- Hf2CoNiPt2Si4 in Cm: PET-OMat-S (machine-learned potential) cell volume per atom 14.7 Å3/atom